Computed values

## indium gallium zinc oxide [R3m], substitutional antimony impurity at the indium site, with the pure elements as reservoirs
rev-vdW-DF2 with HSE06 band edges results
remark: not checked against measurements
formation energy with Fermi level in mid gap: -0.53 eV
most stable charge with Fermi level in mid gap: 2 e

## amorphous SiO₂ with an OH coverage of 4.1 nm⁻², etch step (*O)2Si(OH)2 + HF(g) → (*O)2SiF(OH) + H2O(g) (HF replacing OH), at a site where one Si atom starts bonded to O at 1.60, O at 1.63, O at 1.64, O at 1.64 Å, 1.45 nm² cell
ωB97M-V//r²SCAN+rVV10 results
remark: not checked against measurements; one patch of a glass that a learned potential made; one site of one small amorphous model; the surface is metastable, as it has a lower form
adsorption energy before reaction (negative if bound): -0.54 eV
reaction energy (from the separated reactants to the separated products): -0.23 eV
reaction energy (from the separated reactants to the separated products, at the best site found): -0.29 eV
reaction energy (from the separated reactants to the adsorbed products, before desorption): -0.40 eV
desorption energy of the gaseous product: 0.16 eV